First-principles data

When an In atom (neighbours O at 2.05, 2.14, 2.29 and 2.41 Å; nearest metal Ga at 3.03 Å; 2.38 Å from the defect) with the most spin in its sphere at an O vacancy holding one H (charge 0; as H on metal; the missing O was bonded to 2 In, 1 Ga and 1 Zn; nearest metals In at 1.6 Å, Ga at 2.3 Å, Zn at 2.3 Å, In at 2.4 Å and Ga at 3.4 Å) in non-crystalline InGaZnO<sub>4</sub> formed by cooling at 3 kelvin per picosecond is calculated with DFT-r2SCAN (remark: not checked against measurements; a learned potential made the glass; it may ionize in a larger cell; this method's Ga and In couplings were 30 to 70% too small in two measured radicals; the isotropic part lacks core polarization; this form is never the stable one in HSE06), the isotropic ¹¹⁵In hyperfine coupling is 7256 MHz, the principal ¹¹⁵In hyperfine value (smallest in size) is 7154 MHz, the principal ¹¹⁵In hyperfine value (middle in size) is 7156 MHz and the principal ¹¹⁵In hyperfine value (largest in size) is 7457 MHz.
When an In atom (neighbours O at 2.12, 2.19, 2.19, 2.23, 2.24 and 2.47 Å; nearest metal Zn at 3.09 Å; 4.97 Å from the defect) at an O vacancy (charge +1; the missing O was bonded to 3 In and 1 Zn; nearest metals Zn at 2.0 Å, In at 2.1 Å, In at 2.6 Å, In at 3.1 Å and Zn at 3.6 Å) in amorphous In-Ga-Zn-O (In:Ga:Zn = 4:2:3) is calculated with LAK on r2SCAN geometries (remark: not checked against measurements; a learned potential made the glass; it may ionize in a larger cell; the isotropic part lacks core polarization; this form is never the stable one in HSE06), the isotropic ¹¹⁵In hyperfine coupling is 189 MHz, the principal ¹¹⁵In hyperfine value (smallest in size) is 184 MHz, the principal ¹¹⁵In hyperfine value (middle in size) is 185 MHz and the principal ¹¹⁵In hyperfine value (largest in size) is 199 MHz.
We ran DFT-r2SCAN on an In atom (neighbours O at 2.12, 2.14, 2.18, 2.23, 2.31 and 2.32 Å; nearest metal Zn at 3.00 Å; 4.84 Å from the defect) at an O vacancy (charge +1; the missing O was bonded to 2 In and 2 Zn; nearest metals In at 2.0 Å, Zn at 2.3 Å, Zn at 2.5 Å, In at 2.7 Å and Zn at 3.2 Å) in a-InZnO (In:Zn = 1:2) (remark: not checked against measurements; a learned potential made the glass; it may ionize in a larger cell; this method's Ga and In couplings were 30 to 70% too small in two measured radicals; the isotropic part lacks core polarization; this form is never the stable one in HSE06) and found that its isotropic ¹¹⁵In hyperfine coupling is 75.0 MHz, its principal ¹¹⁵In hyperfine value (smallest in size) is 73.9 MHz, its principal ¹¹⁵In hyperfine value (middle in size) is 74.2 MHz and its principal ¹¹⁵In hyperfine value (largest in size) is 77.1 MHz.
When an In atom (neighbours O at 2.09, 2.11, 2.16, 2.17 and 2.58 Å; nearest metal In at 2.90 Å; 3.7 Å from the defect) at an O vacancy holding one H (charge 0; as H on metal; the missing O was bonded to 2 In and 2 Ga; nearest metals Ga at 2.0 Å, In at 2.3 Å, Ga at 2.4 Å, In at 2.4 Å and Ga at 3.4 Å) in a-InGaO (In:Ga = 3:1) is calculated with DFT-r2SCAN (remark: not checked against measurements; a learned potential made the glass; it may ionize in a larger cell; this method's Ga and In couplings were 30 to 70% too small in two measured radicals; the isotropic part lacks core polarization; this form is never the stable one in HSE06), the isotropic ¹¹⁵In hyperfine coupling is 1300 MHz, the principal ¹¹⁵In hyperfine value (smallest in size) is 1247 MHz, the principal ¹¹⁵In hyperfine value (middle in size) is 1251 MHz and the principal ¹¹⁵In hyperfine value (largest in size) is 1404 MHz.